DFT results

According to PET-OMat-S+D3(BJ) (machine-learned potential), cubic CaTiO3 (space group Pm-3m) has a lowest ω_opt(Γ) (< 0 if imaginary) of -130.1 cm⁻¹.

At the r2SCAN meta-GGA level, In2PAs (space group P-4m2) shows a lowest ω_opt(Γ) (< 0 if imaginary) of 60.71 cm⁻¹.

At the PBE+D3(BJ) level, WMoS3Te (space group P3m1) shows a lowest ω_opt(Γ) (< 0 if imaginary) of 34.64 cm⁻¹.

According to PET-MAD-S 1.6 (machine-learned potential), Al3PAsSb (space group P3m1) (under 4 GPa pressure) has a lowest ω_opt(Γ) (< 0 if imaginary) of 54.61 cm⁻¹.

At the DFT (PBE) level, tetragonal perovskite potassium niobium oxide (-2.4% (001) biaxial strain, out-of-plane dimension fixed) shows a lowest ω_opt(Γ) (< 0 if imaginary) of 123.0 cm⁻¹, an orientationally averaged electronic relative permittivity εr,∞ of 5.293, a direction-averaged n(0) of 2.301 and a birefringence Δn (ne − no) of -0.291. In the lab, unstrained KNbO3 (Amm2) shows an electronic permittivity of 4.5 (single crystal, at 1060 nm, square of refractive index at 1.06 um), a refractive index of 2.2912 (single crystal, at 600 nm) and a size of the birefringence of 0.1478 (single crystal).

At the PET-OMat-S (machine-learned potential) level, SnSi5 (space group I-4m2) (at the lattice parameters of GeSi5) shows a lowest ω_opt(Γ) (< 0 if imaginary) of 72.55 cm⁻¹.

According to PBE+D3(BJ), Sb2STe2 (space group R3m) (at 6 GPa) has a lowest ω_opt(Γ) (< 0 if imaginary) of 64.73 cm⁻¹.

According to DFT (PBE), InGaAlSb3 (space group P3m1) has a lowest ω_opt(Γ) (< 0 if imaginary) of 34.11 cm⁻¹.

At the PET-OMat-S (machine-learned potential) level, Zr3Ti3Hg2 (space group R32) shows a lowest ω_opt(Γ) (< 0 if imaginary) of 82.77 cm⁻¹.

According to DFT (PBEsol), BaCaZr2O6 (space group Amm2) has a lowest ω_opt(Γ) (< 0 if imaginary) of -96.01 cm⁻¹, an orientationally averaged electronic relative permittivity εr,∞ of 4.681 and a direction-averaged n(0) of 2.164.

According to DFT (PBEsol), Sc3AlN4 (space group P4/mmm) (+2.4% axial strain in the [110] direction) has a lowest ω_opt(Γ) (< 0 if imaginary) of -216.2 cm⁻¹.

According to SevenNet-l3i5 (machine-learned potential), Al2GaAs3 (space group I-4m2) (ε_biax = +3% in the (110) plane) has a lowest ω_opt(Γ) (< 0 if imaginary) of 83.98 cm⁻¹.

At the DFT (PBEsol) level, In6PAs5 (space group P3m1) shows a lowest ω_opt(Γ) (< 0 if imaginary) of 27.62 cm⁻¹.

At the DFT (PBEsol) level, SnIn (space group C2/m) (at the lattice parameters of AgIn) shows a lowest ω_opt(Γ) (< 0 if imaginary) of 79.11 cm⁻¹.

At the PET-OMAD-S (machine-learned potential) level, NiO (space group P42/mmc) shows a lowest ω_opt(Γ) (< 0 if imaginary) of 224.2 cm⁻¹.

At the DFT (PBEsol) level, WMoO6 (space group Pmm2) shows a lowest ω_opt(Γ) (< 0 if imaginary) of -287.5 cm⁻¹.